{"compound": "Nb₂W₂As₃P₅", "space_group": "Cm", "system": "+2% [010] uniaxial strain, lateral dimensions fixed", "method": "PBEsol", "remark": "doubtful: the average over energy may be far from the value at the Fermi level itself, and can even change the other way", "density of states within about 0.4 eV of the Fermi level [states/eV per atom]": 0.305}
{"compound": "WGeSi", "space_group": "C2/m", "system": "under biaxial strain of +2.4% in the (010) plane", "method": "r2SCAN", "density of states within about 0.4 eV of the Fermi level [states/eV per atom]": 0.190, "energy relative to the unstrained cell [meV/atom]": 22.67, "mean in-plane stress, positive in tension [GPa]": 10.22}